DFT results

PET-OMAD-S (machine-learned potential) run on ZrGaMg2 (I4/mmm, #139) finished: energy of formation = -0.11 eV per atom
r2SCAN run on W4Ni (I4/m, #87) (remark: doubtful: it includes the strain energy of another functional's geometry) finished: energy of formation = 0.24 eV per atom
RPA@r²SCAN run on Sc2CS (R-3m, #166) finished: energy of formation = -1.58 eV per atom
WC run on InGaNSb (P3m1, #156) (remark: doubtful: it includes the strain energy of another functional's geometry) finished: energy of formation = -0.03 eV per atom
r²SCAN+D3(BJ) run on C7H6ClN3O4S2 (P1, #1) finished: energy of formation = -0.36 eV per atom
MS2 run on BaSrPb2Te4 (P2/m, #10) (remark: doubtful: it includes the strain energy of another functional's geometry) finished: energy of formation = -1.07 eV per atom
r2SCAN run on MgCu2SiSSe3 (Cm, #8), Cm order with 50% unlike pairs finished: energy of formation = -0.67 eV per atom
r2SCAN run on InAl3BP5 (Cm, #8) finished: energy of formation = -0.47 eV per atom
AM05 run on Y3In3ZrTe8 (R-3m, #166) (remark: doubtful: it includes the strain energy of another functional's geometry) finished: energy of formation = -0.95 eV per atom
WC run on Cd2Hg3ZnS6 (P3m1, #156) (remark: doubtful: it includes the strain energy of another functional's geometry) finished: energy of formation = -0.40 eV per atom
r2SCAN run on InGeTe2 (P4/mmm, #123) finished: energy of formation = -0.17 eV per atom
LAK run on Pd2S3 (R-3) (remark: doubtful: it includes the strain energy of another functional's geometry) finished: energy of formation = -0.22 eV per atom
PET-MAD-S 1.6 (machine-learned potential) run on Ti4InGaC2 (R-3m, #166) finished: energy of formation = -0.84 eV per atom
MACE-MPA-0 (machine-learned potential) run on Cd6SSe4Te (P3m1, #156) finished: energy of formation = -0.60 eV per atom
LDA run on Ca2MnSe3 (Cmcm, #63), spins ferromagnetic (remark: doubtful: it includes the strain energy of another functional's geometry) finished: energy of formation = -1.29 eV per atom
r2SCAN run on LaPtPO (P4/nmm, #129) finished: energy of formation = -2.13 eV per atom